DFT results

[GGA-PBEsol] Ga2BAsSb2 in Imm2: lattice constant a = 3.958 Å, b-axis length = 12.06 Å, c = 5.724 Å, density = 5.698 g/cm3, average nearest-neighbor distance = 2.327 Å, shortest interatomic distance = 2.256 Å